Computed values

| Formula | Symmetry | Case | Theory | Remark | Result |
|---|---|---|---|---|---|
| PdAgZnIn | F-43m | - | PET-OMAD-S (machine-learned potential) | - | B_0 116 GPa |
| Sr2CaNi3Si6 | C2/m | - | r2SCAN | without LO-TO splitting | highest phonon wavenumber at q = 0 (without LO–TO splitting) 364 1/cm |
| Ta3In | P4/mmm | (100) in-plane biaxial strain of +2.4%, no out-of-plane cell relaxation | mBEEF | - | near-Fermi-level density of states (DOS, window half-width ≈ 0.2 eV) 0.533 states/eV per atom; avg. Fermi velocity v_F 3.619 10⁵ m/s; energy difference ΔE with respect to the unstrained lattice 21.40 meV/atom; average in-plane stress (tensile positive) 7.678 GPa |
| PdCuSb2 | P-3m1 | keeping the PdAuSb2 lattice | HISS | - | computed band gap 0.00 eV |
| In3Ga | Pm-3m | - | optPBE-vdW | - | B_0 32 GPa |
| BaCrF6 | R-3m | - | MVS | - | near-Fermi-level density of states (DOS, window half-width ≈ 0.2 eV) 0.844 states/eV per atom; electron spin polarization in an energy window around E_F 100 %; largest local magnetic moment (spin contribution) 2.057 μ_B |
| GaRhF6 | R-3 | - | PBEsol | - | minimum optical phonon frequency ω_min at the Γ point (imaginary modes negative) 157.3 1/cm; one-third of the trace of the high-frequency dielectric tensor 3.359; polarization-averaged long-wavelength refractive index 1.833; n_e − n_o 0.073 |
| CaSnPbTe3 | Imm2 | - | GW (G0W0 from r²SCAN) | - | computed band gap 1.33 eV |